First-principles data

| Formula | Symmetry | System | Method | Remark | Result |
|---|---|---|---|---|---|
| fluorinated C-type Y2O3(111), 9.3 F per nm² | - | etch step *YF3 + *O + HF(g) + HF(g) → *YF3-F + *O-H + HF(g) (HF splitting its H-F bond over YF3 and O, with a second HF as the proton's relay), in-plane cell area of 1.94 nm² | rev-vdW-DF2//r2SCAN+rVV10 | not checked against measurements; a better way to the gas may need less; the surface has many forms, and lower ones may exist | desorption energy of the gaseous product 1.04 eV |
| amorphous Ga-Zn-O with Ga:Zn = 5:1 | - | Ga atom (bonded to 4 O; 2.82 Å from the defect) at an O vacancy with one H 2.9 Å away (charge -1; as H on metal; the missing O was bonded to 3 Ga; the metals nearest to the vacant site are Ga at 1.5 Å, Ga at 1.6 Å, Ga at 2.1 Å, Ga at 3.1 Å and Ga at 3.5 Å) | r2SCAN meta-GGA | such values missed their lab check; a learned potential made the glass; metals trap two of the electrons | quadrupole coupling C_Q of ⁷¹Ga 25.1 MHz; field-gradient asymmetry η 0.18 |
| cubic InP | F-43m, cubic | diffusion of phosphorus-site sulfur via phosphorus vacancies, path: the lowest for long-range travel, charge +2 | HSE06 hybrid DFT | the pair may not be bound | migration barrier 2.37 eV |
| FE o-phase HfO2 (Pca2_1) containing clusters of adjacent substitutional La atoms (12.5% of cations) and compensating O vacancies (3.12% of O sites) | - | stress-free conditions, Hf28La4O62 computational cell, concerted polarization reversal of the whole cell via the tetragonal state | r2SCAN+rVV10 | this method missed its lab check; the polar phase is strongly distorted; real films switch at far lower fields | intrinsic coercive field from the path's steepest slope (forward) 5.6 MV/cm; intrinsic coercive field from the path's steepest slope (backward) 5.6 MV/cm |
| hydroxylated monoclinic HfO2(-111), with 2.3 terminal OH and 2.3 bridging OH per nm² | - | C atom (in C6H14O3V; bonded to 3 H and C; one of 4 alike) of the adsorbed product of the step O-H* + VO(OiPr)3 → O-VO(OiPr)2* + iPrOH, coverage 0.76 per nm² | r2SCAN ΔSCF on r2SCAN+rVV10 geometries | not checked against measurements; the product may have lower forms | core-level C 1s binding-energy shift (relative to C bonded to 3 H and C in gaseous VO(OiPr)3) -0.68 eV; initial-state part of the C 1s shift (relative to C bonded to 3 H and C in gaseous VO(OiPr)3) 0.21 eV; final-state (screening) part of the C 1s shift (relative to C bonded to 3 H and C in gaseous VO(OiPr)3) -0.89 eV |
| AlN(10-10) slab with a single H adsorbed on every top-layer N and a single OH on every top-layer Al | - | band of the symmetric C-H stretch of CH3 bonded to Si (3 modes per cell) at the reacting site after the step O-H* + SiMe3(NMe2) → O-SiMe3* + HNMe2, simulation cell of 0.9 nm² | rev-vdW-DF2 | not checked against measurements; the product may have lower forms | infrared intensity (per cell, field normal to the surface) 1.8 km/mol |
| cubic Sc2O3 | Ia-3, cubic | nearest-neighbor F_O–Al_Sc pair, charge +1, on the Sc site with 6 O at 2.12 Å, atom: Sc with 5 O at 2.03 to 2.16 Å and 1 F at 2.27 Å, 2.3 Å from the defect | HSE06 ΔSCF on r2SCAN geometries | such values missed their lab check, which had only other elements | core-level Sc 2p binding-energy shift (relative to the same site in the perfect crystal) 0.50 eV; core-level Sc 2p binding-energy shift (relative to the mean over Sc's sites in the perfect crystal) 0.47 eV |
| dissociation of adsorbed MoCl4 into adsorbed MoCl3 and Cl on NH-precovered Mo(321) (12.6 NH per nm²) | - | A = 1.11 nm² | harmonic transition-state theory on RPBE//rev-vdW-DF2 | any barrier to entering the layer is left out; may be too fast, as any rise to the separated fragments isn't counted | log10 of the reaction probability per collision from the gas (300 °C, if the layer doesn't block it) 0.0 |